Simulation summary

ωB97X-D3(BJ) run on the gas-phase ligand exchange In(C2H5)2F + Zn(C2H5)2 → In(C2H5)3 + Zn(C2H5)F finished: distance between the In and F atoms of the reacting bond in the first reactant = 1.99 Å, MBO of the reacting In–F bond in reactant 1 = 0.76, first reactant's Hirshfeld charge on indium = 0.65 e, length of the reacting Zn–C bond in the second reactant = 1.96 Å, MBO(Zn–C) for the reacting bond in the second reactant = 0.97, Hirshfeld (stockholder) charge of zinc in the second reactant = 0.48 e